BiMnS2 (space group C2/m, #12) by r2SCAN meta-GGA -> magnetic moment 1.01 μB per atom